amorphous-phase Ga2O3, O atom (bonded to 3 Ga at 1.84 to 2.00 Å), defect-free, quenched sample 4 by LAK on r2SCAN geometries (remark: such values missed their lab check; a learned potential made the glass) => C_Q(¹⁷O) 5.04 MHz
the gas-phase dissociation AlH(OH)2 → AlH(OH) + OH by CCSD(T)//ωB97X-D3(BJ) (remark: not checked against measurements) => BDE(0 K) 5.58 eV